Simulation summary

With RPA@r²SCAN, we obtain for PdNi₅Ti₂ (space group C222, no. 21) a mixing energy relative to TiPd₃ and TiNi₃ in the I4/mmm structure of 38.14 meV/atom.